The point defect Ga(Ta) in 1T-TaS2 (substitution level 1/9) was studied in SG4 (remark: doubtful: it includes the strain energy of another functional's geometry), where its substitution energy E_sub equals 2.22 eV.
Within vdW-DF2, the point defect Ca(Ba) in trigonal Ba2SrS3 [P-3m1, No. 164] (substitution level 1/18) (remark: doubtful: it includes the strain energy of another functional's geometry) is found to have a substitution energy E_sub of 0.28 eV.
The point defect Bi(Sn) (site 2 of 2) in tetragonal SnSi3 [P-4m2, No. 115] (substitution level 1/6) was studied in HSE06, where its substitution energy E_sub equals 1.19 eV.
Within r2SCAN, Ti substituting for Ta (10-fold site) in Ta2Si [Pnma] (1 in 16) is found to have a substitution energy E_sub of -0.40 eV.